{"formula": "HgSnZn₂Te₄", "sg": "C2/m", "xc": "DFT-r2SCAN", "crystal density [g/cm3]": 7.478, "mean nearest-neighbour distance [Å]": 2.878, "a [Å]": 14.15, "cell parameter along the b axis [Å]": 4.210, "c-axis length [Å]": 7.273, "interaxial angle β in the conventional cell [°]": 100.1}
{"formula": "SmCr₂Si₂", "sg": "I4/mmm", "xc": "MACE-MPA-0 (machine-learned potential)", "volume [Å^3/atom]": 16.4}